First-principles data

3-layer stack of H-MoTe2 in AbA BcB CaC stacking, stacking listed bottom to top, anions in uppercase by r2SCAN+rVV10 (remark: not checked against measurements) => interlayer binding energy (per interface) 21.40 meV/Å², electrostatic potential step (vacuum above minus below) -105.0 mV, out-of-plane 2D polarization (positive upward) -0.930 pC/m
monolayer GaSe on a polar monolayer of α-In2Se3-type Ga2Se3, 1×1 on 1×1 cells, the polar layer strained to fit, the polar layer's dipole away from GaSe, which lies on its sixfold side by optB86b-vdW (remark: not checked against measurements) => interlayer binding energy 19.97 meV/Å², interlayer spacing between the facing atomic planes 3.120 Å, electrostatic potential step (vacuum above minus below) -1.030 V
5-layer stack of BN in Ab Ca Bc Ca Ab stacking, stacking listed bottom to top, anions in uppercase by LDA (remark: not checked against measurements; the LDA lacks long-range dispersion) => interlayer binding energy (per interface) 10.29 meV/Å²
R-stacked bilayer MoS2 sliding from the AbA BcB to the AbA CaC configuration, stacking listed bottom to top, anions in uppercase by LDA (remark: not checked against measurements; the LDA lacks long-range dispersion) => interlayer binding energy 12.79 meV/Å²
monolayer WS2 on a polar monolayer of CuBiP2S6, 2×2 on 1×1 cells, the polar layer strained to fit, the polar layer's dipole towards WS2, which lies on its side with the Cu by r2SCAN+rVV10 (remark: not checked against measurements) => interlayer binding energy 17.21 meV/Å², interlayer spacing between the facing atomic planes 3.280 Å, electrostatic potential step (vacuum above minus below) 0.250 V, electron transfer from the polar layer to WS2 1.28 ×10¹² cm⁻²
monolayer PtS2 on a polar monolayer of α-In2Se3, 2×2 on √3×√3 cells, rotated by 30°, the polar layer strained to fit, the polar layer's dipole away from PtS2, which lies on its sixfold side by optB86b-vdW (remark: not checked against measurements) => interlayer binding energy 17.30 meV/Å², interlayer spacing between the facing atomic planes 3.220 Å, electrostatic potential step (vacuum above minus below) -1.183 V
a 3-layer stack of α-In2Se3 (fourfold side down) in AbBcA BcCaB CaAbC stacking, sites lettered from the bottom, anions in capitals by optB86b-vdW (remark: not checked against measurements; rough, as the gap is nearly or fully closed) => interlayer binding energy (per interface) 21.03 meV/Å², electrostatic potential step (vacuum above minus below) -2360.8 mV, out-of-plane 2D polarization (positive upward) -20.903 pC/m
monolayer ZrSe2 on a polar monolayer of α-In2Se3-type Ga2Se3, 1×1 on 1×1 cells, the polar layer strained to fit, the polar layer's dipole away from ZrSe2, which lies on its sixfold side by r2SCAN+rVV10 (remark: not checked against measurements) => interlayer binding energy 17.63 meV/Å², interlayer spacing between the facing atomic planes 3.110 Å, electron transfer from the polar layer to ZrSe2 -0.34 ×10¹² cm⁻²
antiparallel bilayer SnS2 sliding from AbC AcB to AbC BaC stacking, under +4% biaxial strain, stacking listed bottom to top, anions in uppercase by optB86b-vdW (remark: not checked against measurements; sensitive to the choice of valence shells) => interlayer binding energy 19.96 meV/Å², sliding barrier 25.68 meV per unit cell, sliding barrier per area 2.036 meV/Å², peak interlayer shear stress 467 MPa
single-layer BN stacked on polar single-layer In2Te3 with the α-In2Se3 structure, √3×√3 on 1×1 cells, rotated by 30°, the polar layer strained to fit, the polar layer's dipole away from BN, which lies on its sixfold side by r2SCAN+rVV10 (remark: not checked against measurements) => interlayer binding energy 13.68 meV/Å², interlayer spacing between the facing atomic planes 3.620 Å, electrostatic potential step (vacuum above minus below) -0.816 V, electron transfer from the polar layer to BN -6.50 ×10¹² cm⁻²
5-layer stack of WS2 in AbA BcB CaC AcA BaB stacking, stacking listed bottom to top, anions in uppercase by LDA (remark: not checked against measurements; the LDA lacks long-range dispersion) => interlayer binding energy (per interface) 12.25 meV/Å²
bilayer of H-MoSTe (S-Mo-Te from the bottom) on MoSe2 sliding from AbA BaB to AbA CbC stacking, sites labeled bottom to top, uppercase for anions and lowercase for cations, strained to the same lattice parameter by optB86b-vdW (remark: not checked against measurements; sensitive to the choice of valence shells) => interlayer binding energy (in AbA BaB stacking) 25.07 meV/Å², sliding barrier (out of AbA BaB stacking) 18.68 meV per unit cell, sliding barrier per area (out of AbA BaB stacking) 1.963 meV/Å², sliding barrier (out of AbA CbC stacking) 11.16 meV per unit cell, peak interlayer shear stress (out of AbA BaB stacking) 459 MPa